Simulation summary

With r2SCAN, we obtain for a Ga vacancy near the interface of SiO2 on the polar faces of GaN (5.9 Å into the GaN from interface 1, the Ga face, (0001), of GaN against SiO2, at a site bonded to 4 N) (remark: one site in one model; the defect moves or rebonds away from this site; not converged with the cell's size; an unsure charge correction; the same calculation in HSE06 missed its lab check) a thermodynamic charge-state transition energy (+3/+2) from the valence band top of GaN of 0.27 eV.
With TASK, we obtain for interstitial H near the interface of HfO2 on GaN(0001) (1.2 Å into the GaN from interface 1, the Ga face, (0001), of GaN against HfO2, bonded to 1 N at charge +1, bonded to 1 Ga + 1 Hf at charge -1) (remark: one site in one model; a metastable level in HSE06; includes a wider rearrangement of the stack; the H stays a proton, with its electrons on the stack's own atoms; its depth differs with its charge; the same calculation in HSE06 missed its lab check) a thermodynamic charge-state transition energy (0/-1) from the valence band top of GaN of 0.50 eV.
Calculations on Ca on Ga's site with added H near the interface of Al2O3 on GaN(0001) (3.3 Å inside GaN from interface 1, Al2O3/GaN on the (0001) Ga face) with TASK (remark: one site in one model; one charge is only metastable; its depth differs with its charge; the same calculation in HSE06 missed its lab check) yield a thermodynamic charge-state transition energy (+1/0) from the valence band top of GaN of -0.36 eV.
Calculations on V_Ga near the Al2SiO5/GaN(0001) interface (3.5 Å deep in GaN from interface 1, the Ga-polar (0001) face of GaN in contact with Al2SiO5, 4-fold N coordinated) with TASK (remark: one site in one model; the defect moves or rebonds away from this site; includes a wider rearrangement of the stack; not converged with the cell's size; an unsure charge correction; the same calculation in HSE06 missed its lab check) yield a thermodynamic charge-state transition energy (+4/+3) from the valence band top of GaN of 0.26 eV.
With HISS, we obtain for a Si dangling-bond site backed by three N and substituted with As, near the interface of Si3N4 on the polar orientations of GaN (a-Si3N4/GaN(000-1) N-face, interface 2, 1.0 Å into the a-Si3N4) (remark: one site in one model; includes a wider rearrangement of the stack; the same calculation in HSE06 missed its lab check) a thermodynamic charge-state transition energy (0/-2) from the valence band top of GaN of 3.75 eV.
Calculations on an Al vacancy near the interface of pseudomorphic Al0.25Ga0.75N on GaN(0001) (6.1 Å into the Al0.25Ga0.75N from interface 2, the N face, (000-1), of GaN against Al0.25Ga0.75N, at a site bonded to 4 N) with HSE06 (remark: one site in one model; the defect moves or rebonds away from this site; this method missed its lab check) yield a thermodynamic charge-state transition energy (+3/0) from the valence band top of GaN of 0.83 eV, a CTL (+3/0) depth below the GaN CBM of 2.38 eV, a thermodynamic charge-state transition energy (+3/0) from the valence band top of Al0.25Ga0.75N of 1.10 eV and a CTL (+3/0) depth below the Al0.25Ga0.75N CBM of 2.61 eV.
With r2SCAN, we obtain for vacant Ga site near the interface of pseudomorphic Al0.5Ga0.5N on GaN(0001) (interface 2: N-polar GaN(000-1) against Al0.5Ga0.5N, site 4.2 Å into GaN with 4 N neighbours) (remark: one site in one model; the same calculation in HSE06 missed its lab check) a thermodynamic charge-state transition energy (0/-1) from the valence band top of GaN of 0.93 eV, a thermodynamic charge-state transition energy (-1/-2) from the valence band top of GaN of 1.35 eV and a thermodynamic charge-state transition energy (-2/-3) from the valence band top of GaN of 1.77 eV.